| crystal | space group | case | theory | result |
|---|---|---|---|---|
| RuIrCo₃ | I4mm | (110) surface plane, slab thickness = 3.7 Å | GGA-PBEsol | ⟨d_NN⟩ 2.356 Å; slab thickness d between the centres of the outermost atoms 1.788 Å; minimum interatomic distance 2.289 Å |
| Ti₂NbAl₃ | P3̄m1 | (101̄0) surface plane, slab thickness = 11.7 Å | GGA-PBEsol | ⟨d_NN⟩ 2.650 Å; slab thickness d between the centres of the outermost atoms 10.61 Å; minimum interatomic distance 2.585 Å |
| Li₂PtSb | F4̄3m | (110) surface plane, slab thickness = 9.0 Å | GGA-PBE | ⟨d_NN⟩ 2.633 Å; slab thickness d between the centres of the outermost atoms 7.368 Å; minimum interatomic distance 2.570 Å |
| SrCaTi₂O₆ | I4̄2m | (100) surface plane, slab thickness = 5.4 Å | GGA-PBEsol | ⟨d_NN⟩ 1.946 Å; slab thickness d between the centres of the outermost atoms 4.542 Å; minimum interatomic distance 1.769 Å |
| YScAlN₃ | P3m1 | (112̄0) surface plane, slab thickness = 4.7 Å | DFT-LDA | ⟨d_NN⟩ 2.037 Å; slab thickness d between the centres of the outermost atoms 3.431 Å; minimum interatomic distance 1.848 Å |
| Ag3Sn | Pmmn | (100) surface, 4.8 Å film | GGA-PBEsol | ⟨d_NN⟩ 2.915 Å; slab thickness d between the centres of the outermost atoms 2.539 Å; minimum interatomic distance 2.910 Å |
| LuAuGe | P6₃mc | (112̄0) surface plane, slab thickness = 4.4 Å | GGA-PBE | ⟨d_NN⟩ 2.769 Å; slab thickness d between the centres of the outermost atoms 2.595 Å; minimum interatomic distance 2.706 Å |
| GaAlAsSb | Cm | (010) surface plane, slab thickness = 6.3 Å | GGA-PBE | ⟨d_NN⟩ 2.528 Å; slab thickness d between the centres of the outermost atoms 4.902 Å; minimum interatomic distance 2.439 Å |
| Hf4ZnSn | C2/m | (010) surface, 5.4 Å film | GGA-PBEsol | ⟨d_NN⟩ 2.882 Å; slab thickness d between the centres of the outermost atoms 3.678 Å; minimum interatomic distance 2.830 Å |
| zinc-blende AlAs | - | (110) surface plane, slab thickness = 18.1 Å | GGA-PBEsol | ⟨d_NN⟩ 2.450 Å; slab thickness d between the centres of the outermost atoms 16.54 Å; minimum interatomic distance 2.428 Å |
| O1-CoO₂ | - | freestanding sheet, 3-layer | r2SCAN+D3(BJ) | ⟨d_NN⟩ 1.857 Å; distance between the outermost atomic planes 10.49 Å; average interlayer spacing 4.311 Å |
| B2 AuMg | - | (110) surface plane, slab thickness = 18.4 Å | GGA-PBEsol | ⟨d_NN⟩ 2.799 Å; slab thickness d between the centres of the outermost atoms 16.26 Å; minimum interatomic distance 2.749 Å |